Calculated properties

silicon-I, thallium substitutional (Tl(Si)), charge 0, spin 1/2, about C3v symmetry, nucleus: Si with 4 Si at 2.35 to 2.36 Å, 7.89 Å from the atom with the most spin, mean of 3 alike by PBEsol on HSE06 geometries (remark: probably depends on the cell's size; the isotropic part lacks core polarization) → ²⁹Si isotropic hyperfine coupling constant -2.06 MHz, silicon-29 dipolar hyperfine coupling constant (A∥ − A_iso)/2 -1.42 MHz